DFT results

SiO₂/4H-SiC (polar faces, model 2), Si atom (bonded to 3 C at 1.98 to 2.00 Å; 0.0 Å from the defect's centre; 0.5 Å into the 4H-SiC from the interface at the Si face (0001) of 4H-SiC) at a Si dangling bond (backed by three C) (charge -1; 0.5 Å into the 4H-SiC from the interface at the Si face (0001) of 4H-SiC) in a stack
functional: HSE06
remark: one small model of the interface
IAO atomic charge of silicon in the electronic ground state: 0.30 e

interstitial O in amorphous In-Ga oxide (In:Ga = 1:5), at a site where it rests at charge 0 as a peroxide ion, with O bonded to Ga at 1.93 Å, Ga at 2.01 Å, and O bonded to Ga at 1.94 Å, Ga at 2.18 Å, Fermi level at the conduction band minimum, against ½O2
functional: HSE06
remark: a learned potential made the glass; not checked against measurements, and a related check on crystals missed; a single hole may be bound too weakly; one site in one model
defect formation energy, q = -1: 0.13 eV